Simulation summary

Mn2Co4Zn2C [I4/mmm]
functional: r²SCAN
interband ε2 (0.5 eV): 44
interband ε2 (0.75 eV): 26
interband ε2 (1 eV): 27
interband ε2 (1.25 eV): 39
interband ε2 (1.5 eV): 29
interband ε2 (2 eV): 22